{"compound": "Si vacancy (V_Si) near the interface of SiO2 with the polar basal faces of 4H-SiC", "system": "3.8 Å deep in 4H-SiC from interface 2, SiO2 on the (000-1) C face, 4-fold C-coordinated site", "method": "TASK", "remark": "one site in one model; the defect moves or rebonds away from this site; the same calculation in HSE06 missed its lab check", "transition level above valence band of 4H-SiC (+2/+1) [eV]": 0.96, "transition level above valence band of 4H-SiC (+1/0) [eV]": 1.83, "transition level above valence band of 4H-SiC (0/-1) [eV]": 1.08}